First-principles data

Task: estimate the r²SCAN result for a neutral Ta vacancy in K3TiTa2O9 in P-3m1 (30-atom cell) (remark: doubtful: the cell, or its vacuum, may be too small for this result).
Answer: density of states within about 0.4 eV of the Fermi level 0.360 states/eV per atom